Simulation summary

formula; symmetry; theory; remark; formation energy from the elements [eV per atom]
Mg2PN3; Cmc21; PET-MAD-S 1.6 (machine-learned potential); -; -1.2
Hf3STe3Se2; P1, No. 1; HSE06+D3(BJ); -; -1.3
CrNiIrPt; Pmmm; HSE06; doubtful; -0.2
Ti3Te5Se; R3, No. 146; r2SCAN+SOC; doubtful: it includes the strain energy of another functional's geometry; -0.9